Crystal & Symmetry & Method & Formation energy [eV per atom] \\
\hline
RuZrF$_8$ & C2/m, #12 & r2SCAN+rVV10 & -2.96 \\
Zr$_7$B$_3$ & P2$_1$/m, #11 & r²SCAN & -0.44 \\
In$_2$Ir & Fddd, #70 & r²SCAN & -0.25 \\
Ti$_5$GeSb$_2$ & I4/mcm, #140 & r²SCAN & -0.66 \\
FeNa$_2$O$_3$ & Cc, #9 & r2SCAN+U & -1.63 \\
HfMoO4 & P21/c & r2SCAN+U & -2.92 \\
AlFe$_2$Ge & I4/mmm, #139 & r²SCAN & 0.02 \\
Pb3Se4 & C2/m & r2SCAN+rVV10 & -0.49 \\
RuMn$_3$N & Pm$\bar{3}$m, #221 & r²SCAN & -0.31 \\
TiMg$_4$N$_4$ & P$\bar{1}$, #2 & r²SCAN & -1.17 \\
NiY$_2$SiO$_6$ & P$\bar{1}$, #2 & r2SCAN+U & -3.16 \\
TiFe$_2$BaO$_6$ & Cm, #8 & r2SCAN+U & -2.53 \\
MgIn2SiN4 & P21 & r²SCAN & -0.66 \\
Cu$_4$Ti$_3$Ca$_3$ & Cmmm, #65 & r²SCAN & -0.06 \\
Fe$_{12}$BaO$_{19}$ & P6$_3$mc, #186 & r²SCAN & -1.79 \\
PtCoFe$_6$ & R$\bar{3}$m, #166 & r²SCAN & -0.16 \\